Simulation summary

[DD-r²SCAN] 4H-carborundum in P63mc, Hg_Si center, Si(h) site, total magnetization 3 μ_B (q = +1) and 2 μ_B (q = 0): mass-weighted displacement ΔQ between the charge states (+1/0) = 1.11 amu^½ Å, largest displacement of an atom between the charge states (+1/0) = 0.06 Å
[HSE] O-vacancy defect near the interface of an amorphous HfO2 film on amorphous Al2O3, d = 1.9 Å from interface 2 into a-Al2O3, first shell 3 Al / 1 Hf (remark: one site in one model; a nearby site is lower; a lower state of another sort isn't counted; not converged with the cell's size; a lower structure may be missing; this method missed its lab check; includes rebonding): mass-weighted displacement ΔQ between the charge states (+2/0) = 16.4 amu^½ Å
[r²SCAN] gallium mononitride, (Sn_Ga–V_Ga) defect complex, total spin moment of 3 μB in the +1 charge state and 2 μB in the 0 charge state (remark: the spin is unsure): mass-weighted displacement ΔQ between the charge states (+1/0) = 1.65 amu^½ Å, largest displacement of an atom between the charge states (+1/0) = 0.12 Å
[HISS] monoclinic hafnium(IV) oxide, Mo_i center, net spin moment: 0 μB for charge 0, 1 μB for charge -1, metastable defect configuration for charge 0: mass-weighted displacement ΔQ between the charge states (0/-1) = 6.01 amu^½ Å, largest displacement of an atom between the charge states (0/-1) = 0.46 Å
[DD-r²SCAN] indium gallium zinc oxide in P2/m, V_In center, with an ordered cation distribution, In sublattice site surrounded by 6 O at 2.19 Å on average, net spin moment 2 μB when the charge is -1 and 1 μB when it is -2 (remark: one charge is never the lowest (negative U)): mass-weighted displacement ΔQ between the charge states (-1/-2) = 3.06 amu^½ Å, largest displacement of an atom between the charge states (-1/-2) = 0.19 Å
[DD-r²SCAN] cubic diamond (carbon), Ga_C center, total spin moment of 2 μB in the +1 charge state and 1 μB in the 0 charge state: mass-weighted displacement ΔQ between the charge states (+1/0) = 0.57 amu^½ Å, largest displacement of an atom between the charge states (+1/0) = 0.05 Å
[HSE] α-quartz silicon(IV) oxide, (Hf_Si–H_i) defect complex, net spin moment: 1 μB for charge 0, 0 μB for charge -1, metastable defect configuration for charge 0 (remark: one charge is never the lowest (negative U)): mass-weighted displacement ΔQ between the charge states (0/-1) = 4.76 amu^½ Å, largest displacement of an atom between the charge states (0/-1) = 1.06 Å
[HSE] interstitial O near the interface of amorphous Al2O3 on amorphous InGaZn4O7, 1.4 Å into the amorphous Al2O3 from interface 2, bonded to 2 Al + 1 In at charge +1, bonded to 2 Al + 1 In at charge -2 (remark: one site in one model; a metastable level; the glass itself may hold the carrier; the defect moves or rebonds away from this site; its depth differs with its charge; this method missed its lab check; includes rebonding): mass-weighted displacement ΔQ between the charge states (0/-1) = 19.9 amu^½ Å